Computed values

Crystal	Space group	Case	Functional	Remark	Result
Ti4CdAlC2	P-6m2, hexagonal	Fe_Al defect, substitution level 1/4	DFT (PBE)	-	substitution energy E_sub 1.93 eV
AlB2-type lutetium disilicide	-	(11-20) slab, 10.2 Å thick	DFT (PBE)	-	E_vac − EF 3.86 eV
orthorhombic lead monoxide	-	two-dimensional (2D) nanosheet, 2-layer slab	rVV10	doubtful: the k-points may have missed a band edge, or a crossing of bands	conduction band minimum below the vacuum level 2.63 eV
RbNiCl3	P63/mmc	-	DFT (PBE)	-	calculated largest eigenvalue gap in the neighborhood of the Fermi level 1.130 eV; calculated HOMO-LUMO energy gap ΔEHL 1.130 eV
ordered PbTe0.25S0.25Se0.5	I4/mmm, tetragonal	-	DFT (PBEsol)	-	formation energy -0.47 eV/atom
TaW2Si6	C2/m, monoclinic	(100) slab, 11.9 Å thick	PET-OMat-S (machine-learned potential)	-	surface energy σ 2.13 J m⁻²
MgSiO3	C2/m	neutral O vacancy (next to 3 Si), 30-atom cell	DFT (PBEsol)	-	average outward relaxation of the first-neighbor shell around the defect -0.042 Å; displacement d_max of the most displaced host atom 0.058 Å
Sn2GeTe5Se	-	sheet	DFT (PBE)	doubtful	E_vac − EF 5.08 eV